First-principles data

formula	space group	case	functional	remark	result
Mn5Si3-type Zr5Si3	P63/mcm	gallium interstitial (Ga_i)	r2SCAN meta-GGA	-	net cell magnetic moment change ΔM for one added Ga atom 0.00 μ_B
RhSrSb	Pnma	-	r2SCAN+rVV10	-	ΔEf -0.82 eV/atom
IrHf2N2	I4/mmm	-	r2SCAN meta-GGA	-	ΔEf -0.87 eV/atom
Al2InAu6(111) surface	C2/c	-	r2SCAN meta-GGA	-	surface energy γ 0.77 J m-2
AlMg28Cu2SbO32	Cmmm	-	r2SCANh	-	computed SOC-corrected band gap 2.35 eV; mass per unit volume 4.01 g/cm³; energy relative to competing phases 110 meV atom⁻¹
LiSbO3	R-3	-	HSE06 hybrid DFT	-	computed minimum direct energy gap 5.10 eV; computed SOC-corrected band gap 4.90 eV
CuSbS3	P21/c	-	r2SCAN+rVV10	-	B0 32 GPa
BeZnSi2As4	I-4	Ga on Be's site	a hydrogen-like model (on r2SCAN's band mass)	a hydrogen-like estimate	EC − ED (HSE06) 0.04 eV; depth of the deepest CTL from the closest band edge (HSE06 hybrid functional) 0.04 eV
Zr3Al3C5	P63/mmc	interstitial F	DFT (PBEsol)	sensitive to the k-mesh	binding energy (BE) of one additional F atom 1.07 eV
Ga2InPd3(10-11) surface	P6/mmm	-	r2SCAN meta-GGA	-	surface energy γ 1.24 J m-2
rhombohedral K2Sn2O3	R-3m	(0001) surface	band alignment in G0W0 (on r2SCAN's bands)	the crystal distorts in a learned potential	G₀W₀ ionization energy (IE) of the lowest-energy facet 3.59 eV; depth of the G0W0 quasiparticle conduction band edge below the vacuum level 1.07 eV
WSr3N4	P-421c	-	r2SCAN+rVV10	-	mean atomic volume 17.1 Å³ per atom
Ac3P2S(010) surface	Immm	-	r2SCAN meta-GGA	-	surface energy γ 0.65 J m-2
Cs3BP2	C2/c	(11-1) surface	r2SCAN meta-GGA	-	surface energy γ 0.17 J m-2
Zn2SiO4	Pbca	interstitial Cl	the study of a defect (r2SCAN, against HSE06's band edges)	-	energy of formation of the defect with the Fermi energy at the gap centre, in the growth limit that favours it 4.14 eV; interstitial E_f at EF = Eg/2 (elemental chemical potential) 2.94 eV
Sn16In31AuS16	P1	-	r2SCAN+rVV10	-	magnetic moment per atom 0.00 μ_B/atom
HgErRbTe3	Cmcm	-	HSE06+D3	4f levels left out	computed band-gap energy 1.60 eV
Ga3Cu2Sr	P6/mmm	nitrogen interstitial (N_i)	r2SCAN meta-GGA	-	binding energy (BE) of one additional N atom -1.04 eV; volume occupied by a single inserted N atom 10.6 Å^3; net cell magnetic moment change ΔM for one added N atom 0.00 μ_B
GaZn3Y	I4mm	-	r2SCAN meta-GGA	-	ΔEf -0.46 eV/atom
Gd2RaO4(100) surface	Pnma	spin-restricted	r2SCAN meta-GGA	-	surface energy γ 0.84 J m-2
ZnCu24Ba7O32	P1	-	r2SCAN+U	-	mean atomic volume 14.7 Å³ per atom
MoTiB2(113) surface	Amm2	-	r2SCAN+rVV10	-	surface energy γ 3.86 J m-2
NbHfC(010) surface	Pmn21	-	r2SCAN meta-GGA	-	workfunction 3.40 eV
Ti7Zn8LaF48	R-3	-	r2SCAN0	the magnetic order is undecided	magnetic moment per atom 0.02 μ_B/atom